Simulation summary

pristine Ru(0001), reaction RuCpEt(CO)2 → C9H9O2Ru* + H* (by C-H scission; RuCpEt(CO)2 = dicarbonyl(cyclopentadienyl)(ethyl)ruthenium) at a full inhibitor layer of bis(dimethylamino)dimethylsilane (bound by SiMe2(NMe2)2 → SiC6H17N2* + ½ H2; 1.9 per nm²), 1.57 nm² cell by r2SCAN+rVV10 (remark: not checked against measurements; an unconfirmed saddle; the inhibitors move aside, over an unknown barrier) -> transition-state energy (relative to the separated reactants) 0.31 eV, activation barrier (from the adsorbed state) 0.96 eV, shift of the transition-state energy by the inhibitor (inhibited less uninhibited surface, each at its best site) 3.35 eV
non-crystalline SiO2 of normal mass density from a bond-switching simulation, reaction Si-O + NH3 → Si-NH2 + H-O of one molecule with one Si-O bond, at one 1.63 Å bond picked for a low transition state, with the attacked Si bonded to 4 O, and the leaving O to 2 Si at an angle of 131° to the bond by PBE0-D3(BJ) on r2SCAN+rVV10 geometries (remark: barely checked against measurements; the glass is a bond-switching model; probably about 0.2 eV too low, to judge by coupled cluster on molecules) -> transition-state energy (relative to the free gas and the empty glass) 0.52 eV, activation barrier (from the molecule's lowest state beside the bond) 1.05 eV
a-Si3N4 slab terminated by NH2 (4.3 nm⁻²) and NH (4.3 nm⁻²), reaction Ru(chd)(CO)3 → Ru(chd)(CO)2* + CO (Ru(chd)(CO)3 = tricarbonyl(1,3-cyclohexadiene)ruthenium) at a full inhibitor layer of acetic acid (bound by AcOH + NH2* → C2H3O2* + NH3; 4.3 per nm²), less one molecule per cell,, 1.16 nm² cell by r2SCAN+rVV10 (remark: not checked against measurements; an unconfirmed saddle; its edge-sharing tetrahedra may be unusually reactive; one patch of a glass that a learned potential made; the slab has a lower form) -> transition-state energy (relative to the separated reactants) 0.88 eV, activation barrier (from the adsorbed state) 1.68 eV, shift of the transition-state energy by the inhibitor (inhibited less uninhibited surface, each at its best site) 0.05 eV
pristine W(110), reaction Hf(NMe2)4 → C8H23HfN4* + H* (by C-H scission; Hf(NMe2)4 = tetrakis(dimethylamido)hafnium) at a full inhibitor layer of 1,3-dimethylimidazol-2-ylidene (bound by IMe → C5H7N2* + ½ H2; 3.4 per nm²), 1.48 nm² cell by r2SCAN+rVV10 (remark: not checked against measurements) -> transition-state energy (relative to the separated reactants) 0.89 eV, activation barrier (from the adsorbed state) 1.64 eV, shift of the transition-state energy by the inhibitor (inhibited less uninhibited surface, each at its best site) 4.51 eV, reaction energy (from the separated reactants to the adsorbed products) 0.17 eV